Simulation summary

We ran ωB97M-V/SMD//B3LYP-D4 with no outer waters on aqueous [Sc(C3H3O4)(H2O)5]²⁺ (pentagonal bipyramidal, singlet, ligand bound by 2 carboxyl O, protonated at carboxyl O; ligand, in any protonation state: malonate) and found that its minimum Wiberg bond order between Sc and a carboxyl O of the ligand is 0.34, its largest Wiberg index of the Sc–O bonds to carboxyl donor atoms is 0.35, its minimum Sc–water Wiberg bond order is 0.36 and its greatest Sc–Ow Wiberg index among the water ligands is 0.37.